r2SCAN+rVV10 run on α-cristobalite SiO2(101) with 4.9 single silanols per nm², O atom (in C2H6O2Sb; bonded to H and Sb; accepting an H bond from O, donating an H bond to O) of the adsorbed product of the step O-Sb(OEt)2* + H2O → O-Sb(OH)(OEt)* + EtOH (earlier: Sb(OEt)3 binds at O-H and loses OEt as EtOH), coverage 0.61 per nm² (remark: the product may have lower forms) finished: O-H bond distance = 0.98 angstrom, O-Sb bond distance = 1.96 angstrom, H···A hydrogen-bond length (accepted from O) = 1.78 angstrom, d(H···O) of the donated H-bond = 1.98 angstrom, perpendicular height above the outermost heavy atom of the adsorbate-free substrate = 1.4 angstrom
G0W0@ωB97X-D3(BJ)//ωB97X-D3(BJ) run on gaseous WFCl5, name: pentachlorofluorotungsten (remark: not checked against measurements) finished: binding energy of occupied level 1 counted down from the HOMO, degenerate levels counted once = 11.3 eV, binding energy of occupied level 2 counted down from the HOMO, degenerate levels counted once = 11.6 eV, binding energy of occupied level 3 counted down from the HOMO, degenerate levels counted once = 12.0 eV, binding energy of occupied level 4 counted down from the HOMO, degenerate levels counted once = 12.4 eV, binding energy of occupied level 5 counted down from the HOMO, degenerate levels counted once = 13.0 eV, binding energy of occupied level 6 counted down from the HOMO, degenerate levels counted once = 14.0 eV